{"formula": "hexagonal CaNi₂Si", "sg": "No. 194", "case": "r2SCAN structure", "xc": "r2SCAN meta-GGA", "average Fermi velocity [×10⁵ m/s]": 6.32}